DFT results

Crystal, Functional, Remark, "Adsorption energy of the atom from vacuum, after it has incorporated into or reconstructed the surface [eV]"
Ir adatom on Mg(0001), r2SCAN+rVV10, "this method missed its lab check on metal adatoms; one such structure, met by chance", -7.833